First-principles data

Formula, Symmetry, Functional, Enthalpy of formation [eV/atom]
Na3BaSr2As2P, Amm2, r²SCAN+rVV10, -1.04
C6H10Cl4N2Pt, P21/c, r²SCAN+rVV10, -0.23
NiCu4Zn4, I4/mmm, DFT-r2SCAN, -0.09
LaCu2Zn, R3m, DFT-r2SCAN, -0.19
Sb3Te, Cmcm, r²SCAN+rVV10, 0.04
NaBaCoF6, P21/c, r²SCAN+U, -3.07
InGaSn4, Immm, DFT-r2SCAN, 0.17
KLiTiTe3, P21/m, r²SCAN+rVV10, -1.02
CaFeRuGe2, I-4m2, DFT-r2SCAN, -0.44
Ag2CrF6, P42/mnm, r²SCAN+U, -2.06
YbB6, Pm-3m, DFT-r2SCAN, -0.49
Y3Ag2Al, P4/mmm, DFT-r2SCAN, -0.37
CeRhSi, Pnma, DFT-r2SCAN, -1.01
Cs2NpO4(O2), Immm, DFT-r2SCAN, -2.04
Ca4Ag2Sn, R-3m, DFT-r2SCAN, -0.40
HgOsCl5, P-1, r²SCAN+rVV10, -0.65
Cr3FeAl2, P4mm, DFT-r2SCAN, -0.05
Rb3Cd4F12, Im-3m, DFT-r2SCAN, -2.53
Sr2Au3Zn6, P-62m, DFT-r2SCAN, -0.42
Cs2LiIrH6, P-3m1, DFT-r2SCAN, -0.53
BaPdCuGa, R3m, DFT-r2SCAN, -0.48
ScRuAl4, Pmma, DFT-r2SCAN, -0.55
ZnAuF5, P-1, DFT-r2SCAN, -1.79
La5AuIn2, Pbam, DFT-r2SCAN, -0.56